Computed values

[PBE+D3] ordered Mg0.5Zn0.5O [R-3m], (11-20) surface plane, 7.5 Å film: EA = 4.06 eV